## amorphous InGaZnO4 of low density (4.75 g/cm³), O atom (bonded to 1 In and 2 Zn; 2.32 Å from the defect) at interstitial H (charge +1; as a hydroxyl; nearest metals Zn at 2.4 Å, Ga at 2.5 Å, Zn at 2.7 Å, Zn at 3.3 Å and Zn at 3.3 Å)
HSE06 on r2SCAN geometries results
remark: such values missed their lab check; a learned potential made the glass; includes a lasting rearrangement of the glass
¹⁷O QCC (C_Q): 4.72 MHz